When AlRu3La2 (P6_3/mmc) is calculated with r2SCAN, the average Bader volume of La is 20.1 Å^3, the average Bader volume of Ru is 21.5 Å^3 and the average Bader volume of Al is 10.8 Å^3.

We ran r2SCAN on RuNiSi2 (P2_1) and found that its average Bader volume of Ni is 11.0 Å^3, its average Bader volume of Ru is 15.7 Å^3 and its average Bader volume of Si is 10.6 Å^3.

We ran r2SCAN on leucophane (BeCaNaSi2O6F) and found that its average Bader volume of Na is 8.3 Å^3, its average Bader volume of Ca is 11.8 Å^3, its average Bader volume of Be is 1.3 Å^3, its average Bader volume of Si is 2.8 Å^3, its average Bader volume of O is 15.6 Å^3 and its average Bader volume of F is 15.1 Å^3.

When InPt2Sc4 (P6_3/mmc) is calculated with r2SCAN, the average Bader volume of Sc is 11.8 Å^3, the average Bader volume of Pt is 30.2 Å^3 and the average Bader volume of In is 33.9 Å^3.

We ran r2SCAN on La8Ge5S (I-4) and found that its average Bader volume of La is 24.9 Å^3, its average Bader volume of Ge is 34.8 Å^3 and its average Bader volume of S is 29.8 Å^3.

We ran r2SCAN on CrNbB3 (Cmcm) and found that its average Bader volume of Nb is 11.0 Å^3, its average Bader volume of Cr is 9.4 Å^3 and its average Bader volume of B is 8.3 Å^3.

We ran r2SCAN on PdMgSr (P-62m) and found that its average Bader volume of Sr is 20.2 Å^3, its average Bader volume of Mg is 11.5 Å^3 and its average Bader volume of Pd is 43.1 Å^3.

When AuZrSb2 (Amm2) is calculated with r2SCAN, the average Bader volume of Zr is 15.1 Å^3, the average Bader volume of Au is 23.1 Å^3 and the average Bader volume of Sb is 27.0 Å^3.

When Ag3NiHf2 (P4mm) is calculated with r2SCAN, the average Bader volume of Hf is 14.4 Å^3, the average Bader volume of Ni is 16.2 Å^3 and the average Bader volume of Ag is 19.5 Å^3.

We ran r2SCAN on PdCuS2 (Pmna) and found that its average Bader volume of Cu is 13.5 Å^3, its average Bader volume of Pd is 19.4 Å^3 and its average Bader volume of S is 20.2 Å^3.

We ran r2SCAN on BaRh2Zn (R3m) and found that its average Bader volume of Ba is 29.2 Å^3, its average Bader volume of Rh is 23.6 Å^3 and its average Bader volume of Zn is 16.6 Å^3.

We ran r2SCAN+rVV10 on Sn2BaAs2 (R-3m) and found that its average Bader volume of Ba is 27.7 Å^3, its average Bader volume of Sn is 26.6 Å^3 and its average Bader volume of As is 32.6 Å^3.

When W2Mo9 (C2/m) is calculated with r2SCAN, the average Bader volume of W is 16.7 Å^3 and the average Bader volume of Mo is 15.5 Å^3.

We ran r2SCAN on AgCuSe (C2/m) and found that its average Bader volume of Ag is 19.6 Å^3, its average Bader volume of Cu is 14.2 Å^3 and its average Bader volume of Se is 26.2 Å^3.

We ran r2SCAN+rVV10 on Rb5Cs2O2Cl3 (I4/mmm) and found that its average Bader volume of Cs is 41.9 Å^3, its average Bader volume of Rb is 28.0 Å^3, its average Bader volume of O is 18.7 Å^3 and its average Bader volume of Cl is 41.7 Å^3.

We ran r2SCAN on Zn9Pt2Y (I4_1/amd) and found that its average Bader volume of Y is 17.0 Å^3, its average Bader volume of Pt is 21.6 Å^3 and its average Bader volume of Zn is 14.1 Å^3.

We ran r2SCAN+rVV10 on UCuBi2S6 (R3) and found that its average Bader volume of Bi is 22.6 Å^3, its average Bader volume of Cu is 15.9 Å^3, its average Bader volume of U is 18.3 Å^3 and its average Bader volume of S is 28.2 Å^3.

When La5Zn5Ga2 (C2/m) is calculated with r2SCAN, the average Bader volume of La is 25.9 Å^3, the average Bader volume of Zn is 25.7 Å^3 and the average Bader volume of Ga is 24.6 Å^3.

When K2Sn(AsO4)2 (P-3) is calculated with r2SCAN, the average Bader volume of K is 20.3 Å^3, the average Bader volume of Sn is 9.7 Å^3, the average Bader volume of As is 7.7 Å^3 and the average Bader volume of O is 16.5 Å^3.

We ran r2SCAN on TiZrO4 (Cmmm) and found that its average Bader volume of Zr is 9.9 Å^3, its average Bader volume of Ti is 7.1 Å^3 and its average Bader volume of O is 13.2 Å^3.

When Ni4VGe (C2/m) is calculated with r2SCAN, the average Bader volume of V is 9.2 Å^3, the average Bader volume of Ni is 11.3 Å^3 and the average Bader volume of Ge is 13.0 Å^3.

We ran r2SCAN+rVV10 on Ca5Sb2P (Pnma) and found that its average Bader volume of Ca is 15.8 Å^3, its average Bader volume of Sb is 51.3 Å^3 and its average Bader volume of P is 41.3 Å^3.

When Sc2RhIn8 (P4/mmm) is calculated with r2SCAN, the average Bader volume of Sc is 13.2 Å^3, the average Bader volume of Rh is 21.0 Å^3 and the average Bader volume of In is 24.5 Å^3.

We ran r2SCAN on Li2TaNbO4 (P-6m2) and found that its average Bader volume of Li is 2.9 Å^3, its average Bader volume of Ta is 11.3 Å^3, its average Bader volume of Nb is 11.2 Å^3 and its average Bader volume of O is 11.9 Å^3.